{"formula": "free pair of neutral arsenic and lutetium atoms", "case": "state: lowest found, energy reference: free atoms", "xc": "scalar-relativistic CCSD(T)", "remark": "not checked against measurements", "interatomic potential at 2 Å [eV]": -0.468, "interatomic potential at 2.2 Å [eV]": -2.177}
{"formula": "Co(CH₂CHCH₂)(CO)₃(ads) → Co(CH₂CHCH₂)(CO)₂(ads) + CO(ads) on mixed-terminated (Co/Si) CoSi(100)", "xc": "rev-vdW-DF2", "remark": "this method puts whole depositions too far uphill", "energy change of the surface reaction, each species adsorbed on its own [eV]": -1.94}